DFT results

[r2SCAN] Mn2Al2Ge in C2/m, (11-1) surface: work function φ = 4.07 eV